DFT results

Q: What does r²SCAN give for monoclinic Co₂NiSe₄?
A: The ρ_calc is 7.00 g cm⁻³, the formation energy with respect to competing phases is 53 meV/atom, the cohesion energy is 3.77 eV/atom and the density of states at the Fermi level is 0.33 per eV per atom.

Task: estimate the r²SCAN+rVV10 result for NaNiAlO4 (P2/m).
Answer: ρ_calc 4.32 g cm⁻³, formation energy with respect to competing phases 110 meV/atom and cohesion energy 4.98 eV/atom

Task: estimate the r²SCAN+U result for schiavinatoite (BNbO₄).
Answer: ρ_calc 5.23 g cm⁻³
As measured, it has a density of 5.27 g/cm³ (zircon type, X-ray density).

Q: What does r²SCAN give for (C₄H₈O₂)(Br₂) (C2/m)?
A: The volume per atom is 11.5 Å3/atom.

Q: What does r²SCAN+U give for F₆In₃V (P1) (remark: the magnetic order is undecided)?
A: The maximum local magnetic moment is 1.52 μ_B, the magnetisation μ0M is 0.13 T and the magnetic energy difference ΔE = E_other − EFM (lowest-energy other order) is 0.0 meV per magnetic atom.

Q: What does r²SCAN+U+rVV10 give for Br₁₃Mn₇ (P3)?
A: The ρ_calc is 4.37 g cm⁻³ and the formation energy with respect to competing phases is 109 meV/atom.

Task: estimate the r²SCAN result for C₄LaN₈RbSi (I4̄).
Answer: magnetic moment per atom 0.00 μ_B/atom

Task: estimate the r²SCAN+rVV10, under hydrostatic pressure result for PbLuCuS3 (Cmcm).
Answer: bulk modulus under hydrostatic pressure 68 GPa